Simulation summary

crystal & symmetry & case & method & remark & result \\
\hline
ZrFe₅Ga₇ & C2, #5 & neutral Ga-site vacancy (next to 6 Fe, 7 Ga and 1 Zr), 26-atom cell & r²SCAN & - & density of states within about 0.4 eV of the Fermi level 0.474 states/eV per atom; spin polarisation near the Fermi level -22.57 %; net spin moment of the cell 21.06 μB; largest spin moment on one atom 2.687 μB \\
scandium(III) telluride & P1̄, #2 & substitutional Y on the Sc site (site 2 of 5), 1 in 16 & r2SCAN+SOC & doubtful: it includes the strain energy of another functional's geometry & substitution energy -0.50 eV \\
MnPdAl₂ & P4/mmm, #123 & (110) surface plane, 4.0 Å film & r²SCAN & - & work function 4.58 eV \\
SrAg₃Ga & I4mm, #107 & (100) surface plane, 4.7 Å film & PBEsol & - & work function 3.51 eV \\
diiron silicide & P3̄m1, #164 & - & PBEsol & - & density of states within about 0.4 eV of the Fermi level 0.671 states/eV per atom; spin polarisation near the Fermi level 22.53 %; largest spin moment on one atom 2.551 μB \\
ScHfAg & - & thin (001)-oriented layer, about 12 Å thick ({001} on the underlying tetragonal axes), with Y for the outermost Sc & LDA & - & density of states within about 0.2 eV of the Fermi level 1.392 states/eV per atom \\
PtAg₂ & P2/m, #10 & (100) surface plane, 20.8 Å film & HSE06 & - & density of states within about 0.2 eV of the Fermi level 0.305 states/eV per atom \\
TaW₂Mo₅ & I4/mmm, #139 & neutral antisite W on the Ta sublattice, 32-atom cell, from the pure elements & PET-MAD-S 1.6 (machine-learned potential) & - & defect formation energy 0.54 eV \\
Sc₄Li₂AlGa₃ & Amm2, #38 & - & GAM & doubtful: it relaxed to a cell whose proportions differ from the given one's by over 8% & energy of formation -0.23 eV per atom \\
In₂GaAl₂As₅ & Imm2, #44 & - & LDA & doubtful: it includes the strain energy of another functional's geometry & energy of formation -0.34 eV per atom \\
CoPd₆Zn & P4/mmm, #123 & neutral Co-site vacancy, 32-atom cell & PBEsol+DMFT & - & largest lasting moment of a d shell in the paramagnet 1.886 μB; largest instantaneous moment of a d shell 1.990 μB \\
Nb₈Sn & I4/mmm, #139 & (110) surface plane, 13.9 Å film & MACE-MPA-0 (machine-learned potential) & - & surface energy 2.34 J/m² \\
SrHfP₂ & R3m, #160 & - & PET-MAD-S 1.6 (machine-learned potential) & - & lowest optical phonon at the zone centre (negative if imaginary) 92.20 cm⁻¹ \\
Mn4GaAl & Cmmm & (100) surface, 5.8 Å film & HSE06 & - & net moment 2.51 μB per atom \\
Mg₃Au₂Zn₄ & C2/m, #12 & (010) surface plane, 4.3 Å film & PET-MAD-S 1.6 (machine-learned potential) & - & surface energy 0.98 J/m² \\
Sr₅Ga₂ & C2/c, #15 & - & r²SCAN & - & volume 40.6 Å³ per atom \\